1. bare AlN(10-10), surface N atom (bonded to 3 Al, and to Al of the adsorbate; level with the adsorbate-free surface's top heavy atom) beside intact adsorbed AlMe2Cl, coverage 1.08 per nm²: PBEsol ΔSCF on r²SCAN+rVV10 geometries (remark: its lab check passed, but had no case like this; at best metastable, as a reacted form is lower) core-level N 1s binding energy (from the vacuum level of the adsorbate-free surface, calibrated to one measured line) 401.56 eV, core-level N 1s binding-energy shift (relative to the substrate's own line) 0.20 eV
2. 4H-SiC [P63mc], Zn on Si's site, 4H polytype, charge 0, spin 1, on the hexagonal site of Si, about Cs symmetry, nucleus: Zn with 4 C at 1.96 to 2.12 Å, part of the defect, 2.12 Å from the atom with the most spin: PBEsol on HSE06 geometries quadrupole coupling eQVzz/h of ⁶⁷Zn -34.5 MHz, net spin on the atom (in its Voronoi cell) 0.145 electrons
3. H/Si(001)-(2×1), H-covered everywhere but the reaction site, reaction SiH3CH3(g) → SiH2CH3* + H* (dissociative adsorption) at the two atoms of one dimer (bare Si and bare Si), slab model with a 2.36 nm² lateral cell: transition-state theory on HSE06-D3(BJ)//r²SCAN+rVV10 with a CCSD(T) cluster correction (remark: r2SCAN+rVV10 missed its lab check on barriers) log10 of the rate constant of crossing the barrier in s⁻¹ (from the adsorbed state, 800 °C) 10.4, log10 of the rate constant of crossing the barrier in s⁻¹ (from the adsorbed state, 1000 °C) 10.6
4. single-layer MoS2 with an amorphous SiO2 overlayer, S atom (bonded to 3 Mo at 2.39 Å; 1.5 Å into the monolayer MoS2 from the interface) in a stack: r²SCAN ΔSCF on HSE06+D3(BJ) geometries (remark: atoms' shifts narrowly missed their lab check; one small model of the interface) core-level S 2p binding-energy shift (relative to the mean line inside the monolayer MoS2) 0.00 eV
5. TiN [Fm-3m], O trapped at a vacancy of N, O next to 6 Ti: r2SCAN (remark: not checked against measurements) binding energy of interstitial O to the vacancy (positive if they attract, without zero-point energy) 6.65 eV, binding energy of interstitial O to the vacancy (positive if they attract, with zero-point energy) 6.71 eV
6. gas-phase dissociative electron attachment e⁻ + NiF(dmamp) → NiF⁻ + dmamp, dmamp: 1-dimethylamino-2-methyl-2-propoxo: B2GP-PLYP-D3(BJ)//ωB97X-D3(BJ) (remark: not checked against measurements; a ground state's spin is unsure) thermochemical threshold energy at 0 K 3.45 eV
7. O-enriched W(110)/a-SiO2/W(110) stack (+1.8 O/nm²): HSE06 (remark: one small model of the interface) number of Bader electrons gained by the electrode per interface area -5.11 per nm²
8. the reaction Ni(CH3N(CH3)CH2CHN(CH3)CH3)Cl2* → NiCl2* + CH3N(CH3)CH2CHN(CH3)CH3* on Ni-terminated δ-Ni2Si(100) (axes b < a < c): harmonic transition-state theory on RPBE//rev-vdW-DF2 (remark: the barrier may be far too high, as the path may not begin at the reactant's lowest pose) log10 of the forward rate constant in s⁻¹ (200 °C) 9.0, log10 of the forward rate constant in s⁻¹ (300 °C) 9.6, log10 of the forward rate constant in s⁻¹ (400 °C) 10.0, log10 of the backward rate constant in s⁻¹ (300 °C, per site at unit coverages) 3.8
9. self-standing CeO2(100) film of 6 cationic layers derived from the bulk Fm-3m fluorite structure, double-sided H2O adsorption, 1 per side per 29 Å² cell: HSE06 on r²SCAN+rVV10 geometries (remark: this method missed its lab check; sensitive to the arrangement of H; the k-mesh can miss a band edge) ionisation energy (from the bulk band edge, mean of both faces) 7.41 eV
10. gaseous CrCl3: ωB97M(2)//PBE0-D3(BJ) energy of the broken-symmetry doublet relative to the quartet 81.9 kJ/mol
11. gas-phase ion-pair formation e⁻ + SnMe3(NSi2H6) → SnMe3⁺ + NSi2H6⁻ + e⁻: r²SCAN-D4//ωB97X-D3(BJ) (remark: not checked against measurements) thermochemical threshold energy at 0 K 7.03 eV
12. electron-impact ion-pair formation from gas-phase SiBr4 giving SiBr3⁺ and Br⁻: ωB97M-V//ωB97X-D3(BJ) (remark: not checked against measurements) thermochemical threshold energy at 0 K 8.06 eV
13. reaction Al(EtCp)Cl2* → AlCl2* + (EtCp)* on Al/Ni-terminated NiAl(110): r²SCAN+rVV10//rev-vdW-DF2 (remark: the same calculation in rev-vdW-DF2 missed its lab check; the saddle has no imaginary mode on a rigid slab) activation barrier from the adsorbed reactant 0.19 eV, energy of the transition state relative to the gas-phase reactant -1.57 eV
14. 4H-SiC (P63mc) with Te on 6.25% of the C sites (3.0×10²¹ cm⁻³), periodic array of neutral dopants, site beside 4 Si (hexagonal), at the undoped r2SCAN lattice, site symmetry 3m: r2SCAN (remark: not checked against measurements; another form is close in energy, and other methods may prefer it) mean nearest-neighbor distance of Te 2.346 Å, shortest nearest-neighbor distance of Te 2.330 Å, longest nearest-neighbor distance of Te 2.351 Å, displacement of Te from the lattice site 0.07 Å, mean nearest-neighbor distance of the replaced atom in the undoped host 1.886 Å, mean linear lattice strain if the cell were freed 2.282 %
15. the gas-phase reaction Ta(NtBu)(NEt2)3 + H2O → Ta(NtBu)(NEt2)2(OH) + HNEt2: transition-state theory on PBE0-D3(BJ) (remark: not checked against measurements; the reactants first form a complex; the barrier from the reactants' complex may be much higher) log10 of the rate per molecule in s⁻¹ under 100 Pa of the co-reactant (200 °C) 2.1, log10 of the rate per molecule in s⁻¹ under 100 Pa of the co-reactant (300 °C) 2.0, log10 of the rate per molecule in s⁻¹ under 100 Pa of the co-reactant (400 °C) 2.0
16. cubic C [No. 227], Si interstitial defect, q = -1, spin S = 1/2: PBEsol (remark: from a small supercell, whose images affect the defect strongly) distance from Si to C (the nearest C) 1.64 Å, stretching force constant between Si and C (the nearest C) 37.0 eV/Å², distance from Si to C (the 2nd to 4th nearest C) 1.73 Å, stretching force constant between Si and C (the 2nd to 4th nearest C) 26.7 eV/Å², distance from Si to C (the 5th nearest C) 1.77 Å, stretching force constant between Si and C (the 5th nearest C) 17.6 eV/Å²